| Compound | Case | Theory | Remark | log10 of the reactive sticking probability at 300 °C, assuming no blocking by the layer |
|---|---|---|---|---|
| reaction Pt(CH3)3(Cp)* → Pt(CH3)3* + (Cp)* on Si-terminated PtSi(011) (axes b < a < c) precovered with 5.7 I per nm² | supercell area of 1.58 nm² | harmonic transition-state theory on RPBE//rev-vdW-DF2 | the surface itself rearranges; the layer rearranges into a higher form than its reference, and a lower one may exist; may be too fast, as any rise to the separated fragments isn't counted | -28.8 |